Computed values

DFT-r2SCAN predicts that Fr2TlIn3Cl6 [Amm2] has a mean electronic relative permittivity of 3.543 and a long-wavelength refractive index (mean over directions) of 1.882. DFT-PBEsol gives orthorhombic SrLaAgSeTe₂ [Cmcm] (remark: doubtful) a mean electronic relative permittivity of 9.086 and a long-wavelength refractive index (mean over directions) of 3.014. DFT-PBEsol gives tetragonal Na₂Bi₂O₂SSe [P4mm] (+1.5% uniaxial strain along [001]) a mean electronic relative permittivity of 8.266, a long-wavelength refractive index (mean over directions) of 2.875 and a lowest optical phonon at the zone centre (negative if imaginary) of 13.69 cm⁻¹. r2SCAN+D3(BJ) gives calcium ferrite-type SrIn₂O₄ (-1% biaxial strain in the (010) plane) a mean electronic relative permittivity of 4.176 and a long-wavelength refractive index (mean over directions) of 2.043. DFT-PBEsol gives Ba2HfS4 [I4/mmm] (-2.25% biaxial strain in the (001) plane, other dimensions held) (remark: doubtful) a mean electronic relative permittivity of 7.821 and a long-wavelength refractive index (mean over directions) of 2.797. DFT-r2SCAN predicts that Mg2Ge2PSb3 [C2] (remark: doubtful) has a mean electronic relative permittivity of 12.34 and a long-wavelength refractive index (mean over directions) of 3.513. DFT-PBEsol gives monoclinic Lu₂Cu₂S₂TeSe [Cm] (remark: doubtful) a mean electronic relative permittivity of 10.55 and a long-wavelength refractive index (mean over directions) of 3.248. LDA+U predicts that rhombohedral Co₄P₄Se₃S [R3] has a mean electronic relative permittivity of 19.70 and a long-wavelength refractive index (mean over directions) of 4.439. DFT-PBEsol predicts that monoclinic AuAlS₂ [C2/c] (-1.5% biaxial strain in the (001) plane) (remark: doubtful) has a mean electronic relative permittivity of 9.147 and a long-wavelength refractive index (mean over directions) of 3.024. r2SCAN+D3(BJ) gives Sr2ScO3H [I4mm] (on the lattice of Sr2AlO3H) a mean electronic relative permittivity of 3.918, a long-wavelength refractive index (mean over directions) of 1.979 and a birefringence (extraordinary less ordinary index) of -0.032. DFT-r2SCAN gives monoclinic Na₂MgZrSe₄ [P2/m] (+1% biaxial strain in the (010) plane) (remark: doubtful) a mean electronic relative permittivity of 6.531 and a long-wavelength refractive index (mean over directions) of 2.555. r2SCAN+D4 predicts that monoclinic Mg₂ZnO₃ [Cc] has a mean electronic relative permittivity of 3.214 and a long-wavelength refractive index (mean over directions) of 1.793. DFT-PBEsol gives AgNb3O8 [C2/c] a mean electronic relative permittivity of 6.781 and a long-wavelength refractive index (mean over directions) of 2.604. DFT-PBEsol gives SrCaMgAs2 [Cmc21] (remark: doubtful) a mean electronic relative permittivity of 9.257 and a long-wavelength refractive index (mean over directions) of 3.042. r2SCAN+D3(BJ)-ATM predicts that Sr2CaF6 [Immm] has a mean electronic relative permittivity of 2.178 and a long-wavelength refractive index (mean over directions) of 1.476. DFT-r2SCAN predicts that tetragonal K₃VO₈ [I-42m] has a mean electronic relative permittivity of 2.802 and a long-wavelength refractive index (mean over directions) of 1.674.